DFT results

crystal	symmetry	method	density of states N(E) averaged over approximately E_F ± 0.4 eV [states/eV per atom]	G_Hill [GPa]	Young's modulus E in the Hill approximation [GPa]	highest phonon frequency at q = 0 for the cell used in the calculation [cm^-1]	alloy formation enthalpy from the I4/m parent compounds NbAu₄ and NbAg₄ [meV per atom]	ν_VRH
Au₂Ag₂Nb	Cm	DFT (PBEsol)	0.755	39.94	110.8	185.4	-48.54	0.387